Within HSE, cubic CoTa (#221) (under biaxial strain of -2% in the (001) plane) (remark: not the ground state; doubtful) is found to have a strain energy of 12.84 meV per atom and an average of the two in-plane principal stresses (tension taken as positive) of -7.168 GPa.
trigonal Cu8Ag (#162) was studied in PET-OMat-S (machine-learned potential), where its bulk modulus K equals 133 GPa.
orthorhombic Pt3TcO6 (#65) (under biaxial strain of +1.5% in the (010) plane) was studied in HSE, where its computed band gap Eg equals 0.00 eV.
Within BEEF-vdW, rhombohedral Hf3S2SeTe3 (#146) is found to have a mean atomic volume of 29.2 A^3/atom.
Within r²SCAN, tetragonal SnAg3Pt4 (#139) (ε_biax = +2.4% in the (110) plane, all other strains zero) is found to have a computed band gap Eg of 0.00 eV.
Within PBEsol+DMFT, orthorhombic InCu3S6 (#65) is found to have a largest local d moment surviving at long times in the paramagnet of 0.028 μB, a largest instantaneous d-electron local moment of 0.516 μB and a mass enhancement m*/m of 1.012.
tetragonal Mo4W5Ta (#123) (ε_biax = +3% in the (001) plane, all other strains zero) was studied in r²SCAN (remark: doubtful), where its DOS near EF (about ±0.2 eV) equals 0.501 states/eV per atom.
Within GGA-PBEsol, Sc4NiPt3Cu4Sn4 (P-43m) (+1% biaxial strain in the (001) plane) is found to have a mean atomic volume of 16.3 A^3/atom.
Within GGA-PBEsol, orthorhombic GaY3O6 (#36) (at a pressure of 10 GPa) is found to have a median photon energy hν for optical transitions of 9.353 eV.
Within r²SCAN, tetragonal Y2ZnGeN4 (#121) is found to have a mean atomic volume of 14.8 A^3/atom.
Within mBJ, trigonal Nb2SrBa3O9 (#164) is found to have a computed band gap Eg of 3.81 eV.
Within PET-OMat-S (machine-learned potential), monoclinic Pt7Nb2 (#12) is found to have an isotropic shear modulus μ (Hill approximation) of 39.80 GPa, an aggregate Young's modulus Y (VRH) of 112.6 GPa, a VRH Poisson's ratio of 0.415, a speed of sound (longitudinal, polycrystalline) of 3.981 km/s, a transverse elastic wave velocity in the polycrystal of 1.518 km/s and a ΘD (elastic) of 201.1 K.